First-principles data

Q: What does PBE+D3(BJ) give for SnPtS2Se2 (P3m1)?
A: The lattice constant a is 3.713 Å.